DFT results

[r2SCAN+rVV10 with HSE06 band edges] defect chalcopyrite zinc gallium telluride, point defect Li_Zn, in the growth environment that most promotes this defect: formation energy with the Fermi level at midgap = -0.03 eV
[r2SCAN with HSE06 band edges] hexagonal molybdenum dinitride (MoN2) in P63/mmc, hexagonal, point defect V_N, assuming phase equilibrium with the bulk decomposition products: formation energy with the Fermi level at midgap = 2.40 eV